DFT results

PBE+D3 gives luzonite-type InGa3N4 an energy of mixing from InN and GaN in the F-43m structure of 45.05 meV/atom.